At the r2SCAN meta-GGA level, Au interstitial at the interstitial-type Frank partial dislocation in Si in Fd3̄m, No. 227 (Burgers vector 1/3⟨111⟩, line along ⟨110⟩, fault plane (111), core structure: 5/7 ring, with every atom fourfold, one defect per 15.4 Å of line) shows a distance from Au to its nearest atom (at the core, charge +1) of 2.39 Å, a Löwdin charge of Au (at the core, charge +1) of 0.67 e, a distance of its best site from the core's centre (charge +1) of 2.3 Å and an excess Voronoi volume of its best site in the clean core (charge +1) of 2.5 %.